Simulation summary

| Compound | Space group | System | Method | Remark | Result |
|---|---|---|---|---|---|
| RuSi | Pm-3m | free-standing 0.21 nm thick (110) film, 1 atomic layer | r²SCAN | magnetic here, unlike the bulk, perhaps spuriously | N(EF) 0.501 states/(eV atom) |
| amorphous InGaZnO4 of low density (5.53 g/cm³) | - | O atom (bonded to 3 In; 3.18 Å from the defect) at an O vacancy (charge 0; the missing O was bonded to 1 In, 1 Ga and 1 Zn; nearest metals Zn at 1.4 Å, Ga at 1.7 Å, In at 1.9 Å, Zn at 2.8 Å and Zn at 3.4 Å) | r²SCAN | such values missed their lab check; a learned potential made the glass | C_Q(¹⁷O) 4.05 MHz; η (EFG) 0.59 |
| N(CH₃)₂ adlayer/β-Mo₂N(001) (Mo/N-terminated) | - | supercell area of 1.08 nm² | RPBE//rev-vdW-DF2 | not checked against measurements | average formation energy per adsorbate at a coverage of 6.5 nm⁻², relative to gas-phase CH₄, NH₃ and H₂ 3.20 eV |
| nickel monosilicide | Pnma, No. 62 | W dopant on a Si site | r²SCAN | - | Bader charge on W 0.78 e; W magnetic moment 0.0 μ_B; relaxation volume 4.3 Å^3; shortest tungsten-nickel distance 2.38 Å; shortest tungsten-silicon distance 2.63 Å |
| the reaction Ru(CH2CHCHCH)(CO)3* → Ru(CO)3* + CH2CHCHCH* on Ru(0001) | - | - | rev-vdW-DF2 | the barrier may be far too high, as the path may not begin at the reactant's lowest pose | TS Ru···C distance (bond cleavage) 2.83 Å; magnitude of the TS imaginary frequency with the slab atoms held fixed 31 1/cm; net atomic Bader charges summed over the adsorbate in the transition state -0.78 e; ZPE correction to the forward barrier 0.03 eV |
| Y-doped wurtzite Al₀.₇₅Sc₀.₂₅N with Y on 8.33% of cation sites | - | (0001) thin film under -3% biaxial strain, one quasirandom Al₃₂Sc₁₂Y₄N₄₈ supercell | r²SCAN | the same calculation in r2SCAN+rVV10 missed its lab check | thickness-extensional coupling factor squared, k_t² 7.5 % |
| nitrogen substituting for oxygen in amorphous indium gallium zinc oxide (In:Ga:Zn = 3:1:2) | - | at an O site with original In–O bond lengths of 2.07, 2.13 and 2.15 Å | DD-PBE0 | a learned potential made the glass; not checked against measurements, and a related check on crystals missed; one site in one model; includes a lasting rearrangement of the glass | E_CBM - E(+/-) 0.43 eV; E(+/-) - E_VBM 2.67 eV |
| the intermediate in the aqueous cleavage of the Si-O bond of Si(OH)3-OB(OH)2 (a cluster model of borosilicate glass) by OH⁻ | - | 3 further explicit waters, etchant at 1 mol/L, associative path; at this point: adduct | B3LYP-D4/C-PCM | - | Si–O(leaving group) distance 1.679 Å |
| amorphous Ta2O5 with 4.7 OH per nm² | - | tetrakis(dimethylamido)hafnium adsorbed on a full inhibitor layer of ethanol (bound by EtOH + OH* → C2H5O* + H2O; 4.7 per nm²), 1.27 nm² cell | r2SCAN+rVV10 | not checked against measurements; one patch of a glass that a learned potential made; the slab has a lower form | molecular adsorption energy (negative if bound) -1.43 eV |
| dissociative electron attachment to gas-phase PtH yielding H⁻ and Pt | - | - | r2SCAN-D4//ωB97X-D3(BJ) | not checked against measurements; a ground state's spin is unsure | thermodynamic threshold energy at 0 K 2.86 eV |
| scandium monosilicide(010) | Cmcm, No. 63 | outer planes as cut: Si/Si/Sc/Sc at depths of 0.0/1.6/2.2/4.4 Å, axes: 4.0 × 9.9 × 3.7 Å | r2SCAN+rVV10//rev-vdW-DF2 | not checked against measurements | work function Φ 5.6 eV |
| two-atom system of uncharged Ne and Ni in free space | - | ΔE = E_pair − ΣE_atom, lowest electronic state identified | scalar-relativistic ωB97M-V | not checked against measurements | interaction energy ΔE_int at 1.6 Å 2.298 eV; interaction energy ΔE_int at 1.8 Å 1.009 eV; interaction energy ΔE_int at 2 Å 0.486 eV; interaction energy ΔE_int at 2.2 Å 0.267 eV; interaction energy ΔE_int at 2.4 Å 0.166 eV; interaction energy ΔE_int at 2.6 Å 0.112 eV |
| monoclinic (P21/c) HfO2 with Y on 6.25% of the cation sites and compensating vacancies on 1.56% of the O sites | - | clamped to the polar phase's (001) plane at -3% biaxial strain, in its own lowest orientation, one quasi-random Hf30Y2O63 cell | r²SCAN | not checked against measurements | shortest pseudocubic lattice parameter 4.894 Å; median of the three pseudocubic lattice parameters 5.103 Å; largest of the three pseudocubic cell lengths 5.423 Å |
| the reaction PO* → O* + P* on Si-terminated C54-TiSi2(111) | - | - | RPBE//rev-vdW-DF2 | not checked against measurements | energy change of the surface reaction, each species adsorbed on its own -0.93 eV |
| Mo(110) (clean) vs. a-TiO₂ (4.1 OH nm⁻²) | - | initial uptake of MoCl5 after the inhibitor pyridine (100 Pa; a layer with a one-molecule gap in each cell wherever it stays), at 10 Pa precursor | transition-state theory on optB88-vdW//r2SCAN+rVV10 (no better than guessing on published processes) | r2SCAN+rVV10 missed its lab check on sticking probabilities; first steps on ideal surfaces, not a film's selectivity; one patch of a glass that a learned potential made; this approach missed its lab check on selectivity; uptake on Mo(110) may be too high | orders of magnitude by which uptake on Mo(110) is faster than on TiO₂ at 250 °C 0.0; orders of magnitude by which uptake on Mo(110) is faster than on TiO₂ at 400 °C 0.1 |
| amorphous In-Ga-Zn oxide (In:Ga:Zn = 2:1:2) | - | O atom (of a hydroxyl; neighbours Ga at 1.90 Å (which has 4 O), Zn at 2.06 Å (4 O), Zn at 2.24 Å (5 O); H at 1.008 Å; 1.01 Å from the defect) at interstitial H (charge -1; as a hydroxyl; nearest metals Zn at 2.3 Å, Ga at 2.5 Å, Ga at 2.5 Å, Zn at 2.6 Å and Zn at 2.8 Å) | r²SCAN | such values missed their lab check; a learned potential made the glass; metals trap two of the electrons, and in HSE06 such forms are almost never as stable as charge +1; the sign means little, as η is near 1 | C_Q(¹⁷O) 4.00 MHz; η (EFG) 0.90 |
| gas-phase reaction HfCl3 → HfCl2 + Cl | - | - | ωB97M(2)//PBE0-D3(BJ) | not checked against measurements | bond dissociation enthalpy at 298 K 498.9 kJ/mol |
| slab model of the orthorhombic Pca21 HfO₂ (001) surface (free-standing, 6 cation layers) | - | polar axis c, with 2 × (O added as a peroxide) on each face per 26 Å² cell, faces named by its polarization as cut | one-shot HSE06 on r2SCAN+rVV10 orbitals and geometries | not checked against measurements; the film left that phase as it relaxed, and what it became depends on the search; the k-mesh can miss a band edge | ionization energy at the positive polar face 8.58 eV; ionization energy of the negative polar surface 8.57 eV; E_vac − E_CBM at the positive polar face 3.73 eV; electron affinity (negative polarization face) 3.73 eV; computed E_gap (counting any surface states) 4.8 eV |
| a-SiO₂ slab with 4.1 surface OH per nm² | - | reaction O-H* + RuO4 → O-RuO3(OH)* at a full inhibitor layer of CF3COOH (bound by CF3COOH + OH* → C2O2F3* + H2O; 3.4 per nm²), at a gas pressure of 10 Pa, in a 1.45 nm² simulation cell | transition-state theory on rev-vdW-DF2//r2SCAN+rVV10 | not checked against measurements; one patch of a glass that a learned potential made; the product can fall back, so it assumes a further step that takes 1 s; the slab has a lower form; with estimated vibrations | common logarithm of the net per-site reaction rate in s⁻¹ at 150 °C, competition from other reactions ignored -31.1; common logarithm of the net per-site reaction rate in s⁻¹ at 250 °C, competition from other reactions ignored -27.5; common logarithm of the net per-site reaction rate in s⁻¹ at 350 °C, competition from other reactions ignored -25.0 |
| Si(100)-(2×1) surface made up of H–Si–Si–NH₂ dimers with all NH₂ groups on one side of the row | - | band of the symmetric N-H stretch of NH2 bonded to Si (the higher in wavenumber of 2 such; one mode per cell) at the reacting site after the step N-H* + MoO2Cl2 → N-MoO2Cl* + HCl, 1.2 nm² surface cell | r2SCAN+rVV10 | the product may have lower forms | average length of the stretching bonds 1.012 Å; Cartesian interatomic force constant along the bond 41.8 eV/Å² |
| bare wz-ZnO(101̄0) | - | reaction Zn* + 2 HCl(g) + 2 CO(g) → Zn vacancy holding 2 H + ZnCl2(CO)2(g) at a top Zn atom (originally bonded to 3 O), 1.34 nm² supercell | HSE06-D3(BJ)//r2SCAN+rVV10 | not checked against measurements | total reaction energy per atom removed -1.56 eV |
| the gas-phase reaction GaBr3(CO) → GaBr3 + CO | - | - | ωB97M(2)//PBE0-D3(BJ) | this method missed its lab check | bond dissociation enthalpy at 298 K 25.2 kJ/mol |
| gas-phase reaction Zr(OtBu)4 → Zr(OtBu)3 + OtBu | - | - | ωB97M-V//PBE0-D3(BJ) | not checked against measurements | bond dissociation enthalpy at 298 K 484.9 kJ/mol; reaction Gibbs free energy at 298 K and 1 bar 430 kJ/mol; reaction Gibbs free energy at 500 K and 1 bar 389 kJ/mol; reaction Gibbs free energy at 700 K and 1 bar 349 kJ/mol |
| amorphous indium gallium oxide with an atomic In:Ga ratio of 3:1 | - | O atom (of a hydroxyl; neighbours Ga at 2.03 Å (which has 6 O), In at 2.29 Å (6 O), In at 2.32 Å (4 O); H at 0.966 Å; 0.97 Å from the defect) at interstitial H (charge -1; as a hydroxyl; nearest metals In at 2.6 Å, Ga at 2.6 Å, In at 2.8 Å, In at 2.8 Å and In at 3.1 Å) | r2SCAN ΔSCF | a learned potential made the glass; it may ionize in a larger cell; metals trap two of the electrons, and in HSE06 such forms are almost never as stable as charge +1; includes a lasting rearrangement of the glass; without the cell's charged background, about 0.2 eV higher per unit of positive charge | O 1s chemical shift in binding energy, referenced to the average of all O sites in the defect-free film 1.19 eV |
| interstitial H in amorphous In-Zn oxide (In:Zn = 1:2) | - | charge -1, as a hydroxyl whose O is bonded to Zn at 1.92 Å, Zn at 2.04 Å, In at 2.35 Å, with the next O 1.74 Å from H | r²SCAN | a learned potential made the glass; this method's wavenumbers just missed their lab check | harmonic O–H bond-stretching wavenumber 3062 1/cm; oxygen–hydrogen bond length 1.000 Å; Bader charge of H 0.62 e |
| gaseous Ga(C5Me5) | - | name: (pentamethylcyclopentadienyl)gallium | PBE0-D3(BJ)//ωB97X-D3(BJ) | not checked against measurements | vertical ionization energy 7.61 eV |
| transition state in the aqueous oxidation of the Si-Si bond of SiH(SiH3)2-SiH3 (a cluster model of silicon) by ClO⁻ | - | 3 further explicit waters, etchant at 1 mol/L, one-step oxidation; at this point: 2 Si-O bonds form, Si-Si breaks and O-Cl breaks | B3LYP-D4/C-PCM | - | Si(central)–Si(leaving) bond length 2.436 Å; imaginary frequency magnitude 318 1/cm; incipient Si–O bond length 2.702 Å; ∠(incoming group···central atom–leaving group) 42 degrees |
| ruthenium aluminide | Pm3̄m, No. 221 | Cu dopant on an Al site | RPBE + defect scattering theory | not checked against measurements | residual resistivity increase per at.% of defects, dilute limit 5.95 μΩ cm per at.% |
| two-atom system of uncharged N and Zn in free space | - | ΔE = E_pair − ΣE_atom, lowest electronic state identified | scalar-relativistic MP2 | not checked against measurements; less sure, as one determinant describes the pair poorly | interaction energy ΔE_int at 1.5 Å 2.448 eV; interaction energy ΔE_int at 1.6 Å 1.259 eV |
| amorphous Al2O3 on SnO(001) | - | mean line of the regular O atoms inside the amorphous Al2O3 in a stack | r2SCAN ΔSCF on HSE06+D3(BJ) geometries | one small model of the interface; includes this model's interface dipole | O 1s binding energy shift relative to the average inside the SnO layer 1.38 eV |
| amorphous 2:3:1 indium-gallium-zinc oxide | - | O atom (neighbours Ga at 1.87 Å (which has 4 O), In at 2.15 Å (5 O), In at 2.18 Å (6 O); 2.6 Å from the defect) at an O vacancy (charge +2; the missing O was bonded to 1 In and 2 Ga; nearest metals Ga at 2.2 Å, In at 2.3 Å, Ga at 2.4 Å, Ga at 3.4 Å and Zn at 3.5 Å) | r²SCAN | such values missed their lab check; a learned potential made the glass | C_Q(¹⁷O) 5.03 MHz; η (EFG) 0.78 |
| (0001)-oriented β-Si₃N₄ with 6.0 NH₂ and 6.0 NH surface species per nm² | - | band of the antisymmetric N-H stretch of NH2 bonded to Mo (mixed with the antisymmetric N-H stretch of NH2 bonded to Si; one mode per cell) at the reacting site after the step N-MoF5* + NH3 → N-MoF4(NH2)* + HF (earlier: MoF6 binds at N-H and loses F as HF; one surface proton had also moved), 1.5 nm² surface cell | r2SCAN+rVV10 | the product may have lower forms | average length of the stretching bonds 1.011 Å; Cartesian interatomic force constant along the bond 42.4 eV/Å² |